Relaxed structures from a DFT study of SiCl2 adsorbed on Ni-terminated δ-Ni2Si(100) (axes b < a < c) precovered with 13.4 Si per nm²

They can include metastable forms and reference structures, such as a clean host or a free molecule. Learned potentials proposed many of the starting structures, and made any amorphous part.

A slab (Cl2Ni48Si39), relaxed in rev-vdW-DF2 with the first 32 atoms held:
89
Lattice="10.2355 0 0 -0.551 10.2207 0 0 0 25" pbc="T T F"
Ni 0.311 1.679 6
Ni 7.85 4.234 6
Ni 5.154 6.789 6
Ni 2.457 9.344 6
Ni 4.737 0.949 6.646
Ni 2.041 3.504 6.646
Ni 9.58 6.059 6.646
Ni 6.883 8.614 6.646
Si 9.008 0.055 6.872
Si 6.311 2.61 6.872
Si 3.615 5.165 6.872
Si 0.918 7.72 6.872
Si 2.542 1.332 7.232
Si -0.155 3.887 7.232
Si 7.384 6.443 7.232
Si 4.687 8.998 7.232
Ni 8.507 2.226 7.459
Ni 5.81 4.782 7.459
Ni 3.114 7.337 7.459
Ni 0.417 9.892 7.459
Ni 6.777 0.401 8.104
Ni 4.081 2.956 8.104
Ni 1.384 5.511 8.104
Ni 8.923 8.067 8.104
Ni 0.762 2.154 8.508
Ni 8.3 4.709 8.508
Ni 5.604 7.264 8.508
Ni 2.907 9.819 8.508
Ni 9.268 0.329 9.154
Ni 6.571 2.884 9.154
Ni 3.874 5.439 9.154
Ni 1.178 7.994 9.154
Si 4.997 1.228 9.29
Si 2.294 3.785 9.294
Si 7.14 8.878 9.271
Si 9.84 6.331 9.371
Si 8.77 2.499 9.739
Si 6.07 5.063 9.703
Si 3.372 7.605 9.709
Si 0.695 10.167 9.669
Ni 2.805 1.613 9.903
Ni 7.644 6.71 9.948
Ni 4.929 9.261 9.901
Ni 0.102 4.164 9.959
Ni 7.204 0.869 10.56
Ni 9.419 8.574 10.612
Ni 4.561 3.48 10.654
Ni 1.869 6.019 10.654
Ni 7.796 4.227 11.05
Ni 0.325 1.564 11.062
Ni 2.37 9.282 11.128
Ni 5.055 6.679 11.155
Ni 4.68 0.952 11.544
Ni 6.825 8.564 11.517
Ni 2.023 3.48 11.553
Ni 9.556 6.001 11.699
Si 0.859 7.704 11.92
Si 8.393 10.194 11.912
Si 6.265 2.552 11.974
Si 3.571 5.085 12.033
Si 2.465 1.277 12.131
Si 4.618 8.968 12.14
Si -0.185 3.826 12.237
Si 7.336 6.369 12.203
Ni 8.491 2.169 12.318
Ni 5.855 4.681 12.687
Ni 3.102 7.344 12.706
Ni 0.354 9.942 12.821
Ni 6.678 0.332 12.992
Ni 1.431 5.389 13.14
Ni 8.768 8.099 13.06
Ni 3.914 2.806 13.174
Si 5.107 6.682 13.725
Si 2.368 9.297 13.741
Si -0.057 1.612 13.845
Si 1.747 3.22 13.987
Si 6.723 8.472 14.014
Si 4.624 0.805 14.089
Si 9.796 6.377 14.075
Si 7.872 1.695 14.577
Si 6.896 3.856 14.671
Si 4.666 4.451 14.756
Si 1.825 7.073 14.75
Si -0.113 8.837 14.912
Si 6.49 0.01 15.46
Si 2.439 4.9 15.528
Si 8.477 5.278 15.671
Cl 7.527 6.696 16.873
Cl 9.607 4.078 16.959

A slab (Cl2Ni48Si39), relaxed in rev-vdW-DF2 with the first 32 atoms held:
89
Lattice="10.2355 0 0 -0.551 10.2207 0 0 0 25" pbc="T T F"
Ni 0.311 1.679 6
Ni 7.85 4.234 6
Ni 5.154 6.789 6
Ni 2.457 9.344 6
Ni 4.737 0.949 6.646
Ni 2.041 3.504 6.646
Ni 9.58 6.059 6.646
Ni 6.883 8.614 6.646
Si 9.008 0.055 6.872
Si 6.311 2.61 6.872
Si 3.615 5.165 6.872
Si 0.918 7.72 6.872
Si 2.542 1.332 7.232
Si -0.155 3.887 7.232
Si 7.384 6.443 7.232
Si 4.687 8.998 7.232
Ni 8.507 2.226 7.459
Ni 5.81 4.782 7.459
Ni 3.114 7.337 7.459
Ni 0.417 9.892 7.459
Ni 6.777 0.401 8.104
Ni 4.081 2.956 8.104
Ni 1.384 5.511 8.104
Ni 8.923 8.067 8.104
Ni 0.762 2.154 8.508
Ni 8.3 4.709 8.508
Ni 5.604 7.264 8.508
Ni 2.907 9.819 8.508
Ni 9.268 0.329 9.154
Ni 6.571 2.884 9.154
Ni 3.874 5.439 9.154
Ni 1.178 7.994 9.154
Si 5.002 1.222 9.296
Si 2.302 3.787 9.299
Si 9.845 6.334 9.312
Si 7.143 8.888 9.305
Si 8.763 2.512 9.724
Si 6.068 5.067 9.693
Si 3.381 7.603 9.704
Si 0.688 10.162 9.703
Ni 2.813 1.617 9.892
Ni 0.109 4.166 9.925
Ni 7.646 6.718 9.914
Ni 4.947 9.258 9.927
Ni 7.212 0.905 10.591
Ni 4.577 3.486 10.669
Ni 1.866 6.026 10.651
Ni 9.424 8.539 10.651
Ni 0.288 1.623 11.047
Ni 7.732 4.181 11.107
Ni 5.071 6.692 11.136
Ni 2.396 9.247 11.088
Ni 4.701 0.916 11.561
Ni 2.023 3.473 11.569
Ni 9.533 6.038 11.581
Ni 6.904 8.543 11.588
Si 8.945 0.012 11.862
Si 6.237 2.547 12.029
Si 3.555 5.106 12.035
Si 2.495 1.293 12.106
Si 7.311 6.348 12.144
Si 0.845 7.637 12.063
Si -0.198 3.864 12.173
Si 4.693 8.928 12.172
Ni 8.524 2.2 12.48
Ni 0.358 9.896 12.57
Ni 3.107 7.347 12.684
Ni 5.778 4.769 12.784
Ni 6.749 0.329 13.032
Ni 1.321 5.46 13.085
Ni 3.953 2.877 13.2
Ni 8.776 7.823 13.289
Si 2.388 9.366 13.583
Si 7.692 3.994 13.932
Si 4.638 0.852 14.049
Si 0.065 1.428 13.988
Si 1.79 3.198 14.021
Si 4.945 6.627 14.013
Si 9.431 5.746 14.126
Si 6.665 8.439 14.079
Si 7.99 1.724 14.715
Si -0.285 9.234 14.664
Si 5.146 4.024 14.891
Si 2.606 6.644 14.879
Si 6.453 0.077 15.469
Si 1.086 4.921 15.494
Si 1.423 8.391 16.08
Cl 2.506 9.896 17.037
Cl 0.422 7.457 17.671

A slab (Cl2Ni48Si39), relaxed in rev-vdW-DF2 with the first 32 atoms held:
89
Lattice="10.2355 0 0 -0.551 10.2207 0 0 0 25" pbc="T T F"
Ni 0.311 1.679 6
Ni 7.85 4.234 6
Ni 5.154 6.789 6
Ni 2.457 9.344 6
Ni 4.737 0.949 6.646
Ni 2.041 3.504 6.646
Ni 9.58 6.059 6.646
Ni 6.883 8.614 6.646
Si 9.008 0.055 6.872
Si 6.311 2.61 6.872
Si 3.615 5.165 6.872
Si 0.918 7.72 6.872
Si 2.542 1.332 7.232
Si -0.155 3.887 7.232
Si 7.384 6.443 7.232
Si 4.687 8.998 7.232
Ni 8.507 2.226 7.459
Ni 5.81 4.782 7.459
Ni 3.114 7.337 7.459
Ni 0.417 9.892 7.459
Ni 6.777 0.401 8.104
Ni 4.081 2.956 8.104
Ni 1.384 5.511 8.104
Ni 8.923 8.067 8.104
Ni 0.762 2.154 8.508
Ni 8.3 4.709 8.508
Ni 5.604 7.264 8.508
Ni 2.907 9.819 8.508
Ni 9.268 0.329 9.154
Ni 6.571 2.884 9.154
Ni 3.874 5.439 9.154
Ni 1.178 7.994 9.154
Si 4.998 1.224 9.323
Si 2.303 3.783 9.314
Si 9.848 6.339 9.314
Si 7.147 8.896 9.301
Si 8.77 2.487 9.744
Si 6.052 5.079 9.702
Si 3.368 7.611 9.704
Si 0.692 10.162 9.69
Ni 2.799 1.603 9.928
Ni 0.109 4.169 9.909
Ni 7.655 6.734 9.892
Ni 4.931 9.255 9.929
Ni 7.225 0.83 10.563
Ni 4.515 3.494 10.633
Ni 1.894 6.016 10.663
Ni 9.445 8.612 10.707
Ni 7.791 4.26 10.984
Ni 0.273 1.544 11.091
Ni 5.035 6.708 11.148
Ni 2.332 9.204 11.2
Ni 4.639 0.888 11.598
Ni 1.988 3.462 11.582
Ni 9.529 6.032 11.57
Ni 6.928 8.565 11.562
Si 6.197 2.515 11.856
Si 0.848 7.622 12.045
Si 8.981 0.018 12.1
Si 10.013 3.807 12.149
Si 3.553 5.072 12.11
Si 7.302 6.371 12.11
Si 2.419 1.278 12.161
Si 4.694 8.915 12.171
Ni 8.381 2.258 12.306
Ni 5.864 4.676 12.582
Ni 3.165 7.289 12.823
Ni 0.365 9.906 12.908
Ni 6.757 0.306 13.002
Ni 1.27 5.413 13.062
Ni 3.943 2.874 13.21
Ni 8.781 7.835 13.235
Si 2.489 9.352 13.691
Si 5.092 6.553 13.876
Si 7.651 3.892 13.952
Si 4.705 0.869 14.088
Si 1.835 3.292 14.075
Si 9.358 5.692 14.067
Si 6.7 8.43 14.069
Si 0.361 1.376 14.49
Si 8.197 1.615 14.55
Si 1.918 6.984 14.709
Si 5.187 4.211 14.791
Si 0.079 8.484 14.792
Si 6.58 0.115 15.452
Si 0.994 5.01 15.541
Si 0.761 0.018 16.367
Cl 2.664 0.012 17.227
Cl 9.624 0.06 17.92

A slab (Ni48Si38), relaxed in rev-vdW-DF2 with the first 32 atoms held:
86
Lattice="10.2355 0 0 -0.551 10.2207 0 0 0 25" pbc="T T F"
Ni 0.311 1.679 6
Ni 7.85 4.234 6
Ni 5.154 6.789 6
Ni 2.457 9.344 6
Ni 4.737 0.949 6.646
Ni 2.041 3.504 6.646
Ni 9.58 6.059 6.646
Ni 6.883 8.614 6.646
Si 9.008 0.055 6.872
Si 6.311 2.61 6.872
Si 3.615 5.165 6.872
Si 0.918 7.72 6.872
Si 2.542 1.332 7.232
Si -0.155 3.887 7.232
Si 7.384 6.443 7.232
Si 4.687 8.998 7.232
Ni 8.507 2.226 7.459
Ni 5.81 4.782 7.459
Ni 3.114 7.337 7.459
Ni 0.417 9.892 7.459
Ni 6.777 0.401 8.104
Ni 4.081 2.956 8.104
Ni 1.384 5.511 8.104
Ni 8.923 8.067 8.104
Ni 0.762 2.154 8.508
Ni 8.3 4.709 8.508
Ni 5.604 7.264 8.508
Ni 2.907 9.819 8.508
Ni 9.268 0.329 9.154
Ni 6.571 2.884 9.154
Ni 3.874 5.439 9.154
Ni 1.178 7.994 9.154
Si 5.002 1.221 9.308
Si 2.302 3.785 9.303
Si 9.847 6.335 9.303
Si 7.14 8.893 9.308
Si 8.768 2.502 9.738
Si 6.06 5.076 9.687
Si 3.37 7.608 9.697
Si 0.698 10.157 9.687
Ni 2.807 1.607 9.908
Ni 0.106 4.163 9.93
Ni 7.644 6.723 9.909
Ni 4.925 9.248 9.941
Ni 7.225 0.874 10.594
Ni 4.572 3.477 10.642
Ni 9.416 8.585 10.642
Ni 1.885 6.04 10.653
Ni 0.285 1.548 11.076
Ni 7.722 4.201 11.077
Ni 5.001 6.652 11.21
Ni 2.328 9.185 11.211
Ni 4.672 0.863 11.564
Ni 2.002 3.447 11.558
Ni 9.526 6.017 11.559
Ni 6.8 8.545 11.566
Si 6.22 2.521 11.978
Si 3.543 5.051 12.041
Si 0.808 7.642 12.044
Si 8.372 10.179 11.979
Si 2.457 1.244 12.127
Si 7.301 6.354 12.127
Si -0.19 3.849 12.184
Si 4.585 8.891 12.197
Ni 8.497 2.215 12.407
Ni 5.839 4.698 12.83
Ni 0.332 9.915 12.83
Ni 3.042 7.26 12.93
Ni 6.715 0.337 13.045
Ni 3.985 2.786 13.113
Ni 1.301 5.424 13.111
Ni 8.758 7.962 13.112
Si 5.104 6.673 13.778
Si 2.343 9.286 13.78
Si 0.074 1.588 13.881
Si 7.775 3.991 13.879
Si 1.879 3.326 13.994
Si 9.412 5.89 13.996
Si 4.623 0.793 14.078
Si 6.734 8.495 14.08
Si 8.044 1.736 14.708
Si 4.951 3.956 14.915
Si 2.984 5.515 14.873
Si 1.304 7.111 14.877
Si -0.367 8.99 14.914
Si 6.493 0.109 15.495
